First-principles data

PBE+D3(BJ) predicts that fluorite-type silicon dioxide has a calculated band gap of 1.67 eV. Measurements on SiO2 (quartz, P3121) find a band gap of 9.0 eV (approximate).
DFT (PBE) predicts that rhombohedral Pb2HfSnO6 in R3m has an electron effective mass of 0.36 m_e.
PET-OMat-S (machine-learned potential) predicts that trigonal Cd2SeTe in P3m1 (-3% (0001) biaxial strain) has a volume of 31.9 Å³/atom.
DFT (PBE) predicts that tetragonal Fe6Co6PtNi in P4mm (-0.5% (100) biaxial strain) has a lattice constant c of 20.19 Å, a density of 9.507 g/cm³, a mean distance to the nearest neighbour of 2.452 Å, a shortest distance from Ni to its first shell of neighbours of 2.463 Å, a longest distance from Ni to its first shell of neighbours of 2.471 Å and a strain normal to the (100) plane of 0.690 %.